Q: What does r2SCAN+U shifted to the HSE06 gap give for Mg3CoO4 [Cmmm]?
A: The lowest photon energy with direct absorption coefficient α_dir ≥ 10 μm⁻¹ is 6.13 eV.

Task: estimate the r2SCAN shifted to the HSE06 gap result for NaCuPaS3 [Cmcm].
Answer: lowest photon energy with direct absorption coefficient α_dir ≥ 10 μm⁻¹ 3.93 eV

Task: estimate the r2SCAN+rVV10 shifted to the HSE06 gap result for C9H3BrOS2 [P-1].
Answer: lowest photon energy with direct absorption coefficient α_dir ≥ 10 μm⁻¹ 2.94 eV

Q: What does r2SCAN shifted to the HSE06 gap give for SrNbO2N [Ima2]?
A: The lowest photon energy with direct absorption coefficient α_dir ≥ 10 μm⁻¹ is 2.65 eV.

Q: What does r2SCAN+U shifted to the HSE06 gap give for CaMn3O(PO4)3 [P21/m]?
A: The lowest photon energy with direct absorption coefficient α_dir ≥ 10 μm⁻¹ is 3.87 eV.

Q: What does r2SCAN+rVV10 shifted to the HSE06 gap give for Na3BiPu2Se6 [C2/m]?
A: The lowest photon energy with direct absorption coefficient α_dir ≥ 10 μm⁻¹ is 4.11 eV.

Task: estimate the r2SCAN shifted to the HSE06 gap result for RbK2RuO4 [I-4].
Answer: lowest photon energy with direct absorption coefficient α_dir ≥ 10 μm⁻¹ 2.74 eV

Task: estimate the r2SCAN+U+rVV10 shifted to the HSE06 gap result for TiOF [Pmmn].
Answer: lowest photon energy with direct absorption coefficient α_dir ≥ 10 μm⁻¹ 5.62 eV

Q: What does r2SCAN shifted to the HSE06 gap give for RaAm(PO4)2 [C2/c]?
A: The lowest photon energy with direct absorption coefficient α_dir ≥ 10 μm⁻¹ is 2.71 eV.

Task: estimate the r2SCAN+U shifted to the HSE06 gap result for NiMnO(BO3) [Pc].
Answer: lowest photon energy with direct absorption coefficient α_dir ≥ 10 μm⁻¹ 3.06 eV

Task: estimate the r2SCAN+rVV10 shifted to the HSE06 gap result for C10H10CuN2O4 [P-1].
Answer: lowest photon energy with direct absorption coefficient α_dir ≥ 10 μm⁻¹ 4.99 eV

Q: What does r2SCAN+rVV10 shifted to the HSE06 gap give for C13H15AlN2 [P-1]?
A: The lowest photon energy with direct absorption coefficient α_dir ≥ 10 μm⁻¹ is 4.61 eV.

Task: estimate the r2SCAN+rVV10 shifted to the HSE06 gap result for C28H46Li2N4 [P-1].
Answer: lowest photon energy with direct absorption coefficient α_dir ≥ 10 μm⁻¹ 2.29 eV and 589 nm absorption coefficient due to k-conserving transitions 0.064 per μm

Q: What does r2SCAN shifted to the HSE06 gap give for K2RhF8 [C2/m]?
A: The lowest photon energy with direct absorption coefficient α_dir ≥ 10 μm⁻¹ is 4.36 eV.

Q: What does r2SCAN shifted to the HSE06 gap give for LaMoN3 [Pm]?
A: The lowest photon energy with direct absorption coefficient α_dir ≥ 10 μm⁻¹ is 2.40 eV.

Task: estimate the r2SCAN+rVV10 shifted to the HSE06 gap result for C10H18AgN3O6 [P-1].
Answer: lowest photon energy with direct absorption coefficient α_dir ≥ 10 μm⁻¹ 2.57 eV and 589 nm absorption coefficient due to k-conserving transitions 7.6 per μm